GGA-PBE predicts that the (110) surface plane of monoclinic TiMo in C2/m (film thickness 3.9 Å) (remark: doubtful: it includes the strain energy of another functional's geometry) has a surface energy γ of 2.2 J/m². DFT-LDA gives the (11-20) surface of Ga2AlN3 in P3m1 (9.5 Å film) (remark: doubtful: it includes the strain energy of another functional's geometry) a surface energy γ of 2.2 J/m². DFT-LDA predicts that the (10-10) surface plane of hexagonal TiSe in P63/mmc (film thickness 5.8 Å) (remark: doubtful: it includes the strain energy of another functional's geometry) has a surface energy γ of 1.0 J/m². rSCAN gives the (111) surface plane of L12 AuCu3 (film thickness 8.6 Å) (remark: doubtful: it includes the strain energy of another functional's geometry) a surface energy γ of 1.3 J/m². GGA-PBE predicts that the (001) surface plane of rutile RuO2 (film thickness 15.5 Å) (remark: doubtful: it includes the strain energy of another functional's geometry) has a surface energy γ of 1.7 J/m². PET-OMat-S (machine-learned potential) gives the (110) surface plane of chalcopyrite In0.5Ga0.5P (film thickness 8.0 Å) a surface energy γ of 0.6 J/m². MACE-MPA-0 (machine-learned potential) gives the (10-11) surface plane of rhombohedral Y2TeO6 in R-3 (film thickness 19.5 Å) a surface energy γ of 0.8 J/m². GGA-PBEsol gives the (11-20) surface plane of CuPt-ordered In0.5Ga0.5Sb (film thickness 6.7 Å) a surface energy γ of 0.5 J/m². r2SCAN meta-GGA predicts that the (010) surface plane of orthorhombic GaAl2P2As in Imm2 (film thickness 11.7 Å) (remark: doubtful: it includes the strain energy of another functional's geometry) has a surface energy γ of 1.1 J/m². MACE-MPA-0 (machine-learned potential) gives the (010) surface of InAlN2 in Pmc21 (5.8 Å film) a surface energy γ of 1.4 J/m². PET-MAD-S 1.6 (machine-learned potential) predicts that the (100) surface plane of δ′-Ti2N (film thickness 8.2 Å) has a surface energy γ of 2.1 J/m². BLYP predicts that the (110) surface of Pb6S5Se in P2/m (3.7 Å film) (remark: doubtful: it includes the strain energy of another functional's geometry) has a surface energy γ of 0.4 J/m². PET-OMat-S (machine-learned potential) predicts that the (10-10) surface of Na2Pt in P63/mmc (8.5 Å film) has a surface energy γ of 0.4 J/m². GGA-PBE predicts that the (100) surface plane of orthorhombic MnP in Pnma (film thickness 5.2 Å) (remark: doubtful: it includes the strain energy of another functional's geometry) has a surface energy γ of 2.6 J/m². PET-MAD-S 1.6 (machine-learned potential) predicts that the (10-10) surface plane of hexagonal WSiC2 in P63mc (film thickness 8.1 Å) has a surface energy γ of 1.9 J/m². r2SCAN meta-GGA predicts that the (010) surface plane of orthorhombic Ga3PAs2 in Imm2 (film thickness 18.0 Å) (remark: doubtful: it includes the strain energy of another functional's geometry) has a surface energy γ of 0.7 J/m².